First-principles data

Calculations on Rb2TeCl4Br2 (I4/mmm) (+1.6% uniaxial strain along [110]) with RS-DDH yield a calculated lowest direct bandgap of 4.242 eV.
With DD-r2SCANH, we obtain for CaV2O6 (calcium metavanadate) (C2/m) a calculated lowest direct bandgap of 5.491 eV.
With LAK, we obtain for CaO8S2Sr (R-3) (+1.6% [0001] uniaxial strain, lateral dimensions fixed) a calculated lowest direct bandgap of 6.728 eV.
With rMS-RPBEl, we obtain for NbSe4Y (C2/c) (biaxially strained by +2.25% in the (100) plane) a calculated lowest direct bandgap of 0.507 eV.